Calculated properties

Formula  Case  Functional  Remark  Isotropic ⁹¹Zr hyperfine coupling a [MHz]
monoclinic ZrO2  Fe_Zr defect, charge +1, spin 5/2, about C1 symmetry, nucleus: Zr with 7 O at 2.04 to 2.29 Å, 3.15 Å from the atom with the most spin  DD-PBE0 on HSE06 geometries  hardly checked against measurements for such a metal; the isotropic part is numerically unsure by about 3 MHz; the isotropic part lacks core polarization  -2.73